We ran ωB97M-V/SMD//B3LYP-D4 on the third intermediate in the aqueous oxidation of the Cd-Te bond of Cd(OH)(H2O)2-TeH (a cluster model of CdTe) by H2O2 (3 further explicit waters, etchant at 1 mol/L, multistep oxidation; at this point: with the bond whole and a new group other than water on the metal after the oxidant has split) and found that its Wiberg bond order between the central Cd and the leaving Te is 0.41, its IAO charge on the central Cd atom is 1.43 e and its IAO-derived partial atomic charge on the Te being displaced is 0.61 e.
When the sixth transition state in the aqueous oxidation of the Cd-Te bond of Cd(OH)(H2O)2-TeH (a cluster model of CdTe) by H2O2 (3 further explicit waters, etchant at 1 mol/L, multistep oxidation; at this point: 2 H transfers) is calculated with ωB97M-V/SMD//B3LYP-D4, the Wiberg bond order between the central Cd and the leaving Te is 0.25, the IAO charge on the central Cd atom is 1.50 e and the IAO-derived partial atomic charge on the Te being displaced is 0.58 e.